crystal	symmetry	case	theory	defect formation enthalpy ΔH_f [eV]
Be₄CuZn	F4̄3m	neutral copper vacancy defect (Vac_Cu), 48-atom supercell, elemental reference states	DFT (PBE)	1.5